First-principles data

LAK on r2SCAN geometries run on amorphous indium gallium oxide with an atomic In:Ga ratio of 1:5, Ga atom (bonded to 5 O at 1.89 to 2.00 Å), quenched structure 6, no defects (remark: such values missed their lab check; a learned potential made the glass) finished: C_Q (e²qQ/h) of ⁷¹Ga = 13.0 MHz
G0W0@ωB97X-D3(BJ)//ωB97X-D3(BJ) run on gaseous InCl2(NiPr2), name: dichloro(diisopropylamido)indium (remark: not checked against measurements) finished: ionization energy of occupied level 2, counted from the highest, degenerate levels grouped = 10.9 eV, ionization energy of occupied level 3, counted from the highest, degenerate levels grouped = 11.2 eV, ionization energy of occupied level 4, counted from the highest, degenerate levels grouped = 11.4 eV, ionization energy of occupied level 5, counted from the highest, degenerate levels grouped = 11.7 eV, ionization energy of occupied level 6, counted from the highest, degenerate levels grouped = 11.9 eV, ionization energy of occupied level 7, counted from the highest, degenerate levels grouped = 12.0 eV
G0W0@ωB97X-D3(BJ)//ωB97X-D3(BJ) run on gaseous ReO2F, name: fluorodioxorhenium (remark: not checked against measurements) finished: ionization energy of occupied level 13, counted from the highest, degenerate levels grouped = 37.7 eV
r²SCAN run on amorphous InGaZnO_x (In/Ga/Zn molar ratio 1/4/1), In atom (bonded to 6 O; 3.41 Å from the defect) at an O vacancy holding one H (charge +1; as H on metal; the missing O was bonded to 1 In and 2 Ga; nearest metals Ga at 2.0 Å, In at 2.1 Å, Ga at 2.2 Å, Ga at 3.1 Å and In at 3.6 Å) (remark: not checked against measurements; a learned potential made the glass; without the cell's charged background, about 0.2 eV higher per unit of positive charge; with the core hole its sign may differ) finished: In 1s binding energy shift in the initial-state approximation, relative to the In mean in the pristine film = -0.27 eV, change in the atom's initial-state In 1s binding energy on introducing the defect = -0.16 eV
r²SCAN run on tantalum nitride (Ta5N6) in P6_3/mcm, In_Ta, most stable of the symmetry-inequivalent sites (remark: not checked against measurements; the ideal crystal is unstable in this method) finished: dissolution energy of In with elemental bulk In and Ta as reference states = 3.18 eV
RPBE run on Cu diffusion along the (20-21)[1-210] symmetric tilt grain boundary in hcp Ru (remark: the same calculation in r2SCAN missed its lab check) finished: energy of substitutional Cu above the most favourable Cu configuration there = 0.00 eV, energy difference between the substitutional Cu–vacancy pair on Ru sites and the most stable state of Cu there = 1.69 eV
r²SCAN run on N vacancy with 2 H atoms added near the interface between Si3N4 and the polar faces of Al0.25Ga0.75N, in Al0.25Ga0.75N, 1.4 Å from the metal-polar Al0.25Ga0.75N(0001)/Si3N4 interface (no. 1) (remark: one site in one model; the passivant doesn't stay bonded at the defect; its depth differs with its charge; not checked against measurements) finished: binding energy (positive if bound) relative to 2 separate atoms of interstitial H 5.8 Å into the Al0.25Ga0.75N (Fermi level at the VBM of Al0.25Ga0.75N) = 0.44 eV, binding energy (positive if bound) relative to 2 separate atoms of interstitial H 5.8 Å into the Al0.25Ga0.75N (Fermi level at mid-gap of Al0.25Ga0.75N) = 0.61 eV
collision-limit rate theory on PBE0-D3(BJ)//ωB97X-D3(BJ) run on gas-phase ligand exchange Sc(Me-amd)Cp2 + AlH3 → ScHCp2 + AlH2(Me-amd), Me-amd: N,N'-dimethylacetamidinate (remark: not checked against measurements; no saddle was found, and the real rate may be far lower; one step's saddle wasn't found in DFT; the pair may be trapped as a complex) finished: upper limit to log₁₀ k at 100 °C (high-pressure limit, k in cm³ molecule⁻¹ s⁻¹) = -9.4, upper limit to log₁₀ k at 200 °C (high-pressure limit, k in cm³ molecule⁻¹ s⁻¹) = -9.4, upper limit to log₁₀ k at 300 °C (high-pressure limit, k in cm³ molecule⁻¹ s⁻¹) = -9.3, upper limit to log₁₀ k at 400 °C (high-pressure limit, k in cm³ molecule⁻¹ s⁻¹) = -9.3